First-principles data

triclinic La6Sn6V5S22 in P-1, triclinic by r²SCAN+rVV10 → shear modulus 26 GPa, Young's modulus 67 GPa
hexagonal NaTaW2N4 in P6_3/mmc, hexagonal by r2SCAN → shear modulus 161 GPa, Young's modulus 397 GPa
CsRh8Al6Te2 in P4/mmm by r2SCAN → shear modulus 55 GPa, Young's modulus 134 GPa
hexagonal Ti16Ga7C8Br in P-6m2, hexagonal by r2SCAN → shear modulus 110 GPa, Young's modulus 264 GPa
W2SiO6 in Pnma by r²SCAN+U → shear modulus 62 GPa, Young's modulus 161 GPa
Nb5Si3 in I4/mcm by r2SCAN → shear modulus 135 GPa, Young's modulus 332 GPa [experiment: Young's modulus 330 GPa]
Ra4SnAs4 in P42/nmc by r²SCAN+rVV10 → shear modulus 17 GPa, Young's modulus 44 GPa
Sc7Co12Ni5 in P-43m by r2SCAN → shear modulus 38 GPa, Young's modulus 104 GPa
quadruple perovskite YCu3V4O12 by r2SCAN → shear modulus 115 GPa, Young's modulus 296 GPa
tetragonal Cs6ICl5 in P4/mmm, tetragonal by r²SCAN+rVV10 → shear modulus 12 GPa, Young's modulus 30 GPa
orthorhombic Hf3Sn2S8 in Pbam, orthorhombic by r²SCAN+rVV10 → shear modulus 19 GPa, Young's modulus 45 GPa
orthorhombic La2YThN4 in Imma, orthorhombic by r2SCAN → shear modulus 86 GPa, Young's modulus 216 GPa
hexagonal ReOs3Ir3 in P6_3/m, hexagonal by r2SCAN → shear modulus 231 GPa, Young's modulus 583 GPa
Rh2Sn3S3 in R-3 by r²SCAN+rVV10 → shear modulus 60 GPa, Young's modulus 152 GPa
monoclinic KNiO2 in C2/m, monoclinic by r²SCAN+U → shear modulus 20 GPa, Young's modulus 51 GPa
CdP2 in Pna21 by r2SCAN → shear modulus 30 GPa, Young's modulus 78 GPa
Cu2CdSnTe3Se in Cm by r²SCAN+rVV10 → shear modulus 21 GPa, Young's modulus 55 GPa
monoclinic TiGe2O6 in C2, monoclinic by r2SCAN → shear modulus 18 GPa, Young's modulus 43 GPa
orthorhombic Cu3ScO6 in Cmmm, orthorhombic by r²SCAN+U+rVV10 → shear modulus 79 GPa, Young's modulus 209 GPa
orthorhombic Cu2SiSe2S in Cmc2_1, orthorhombic by r²SCAN+rVV10 → shear modulus 34 GPa, Young's modulus 90 GPa
Ti6Mo2N9 in Immm by r2SCAN → shear modulus 154 GPa, Young's modulus 389 GPa
orthorhombic Na2SnSe3 in Cmc2_1, orthorhombic by r²SCAN+rVV10 → shear modulus 6 GPa, Young's modulus 17 GPa
KTi4GeO2Te2 in P4/mmm by r2SCAN → shear modulus 31 GPa, Young's modulus 81 GPa
trigonal indium tellurate in P321, trigonal by r²SCAN+rVV10 → shear modulus 68 GPa, Young's modulus 181 GPa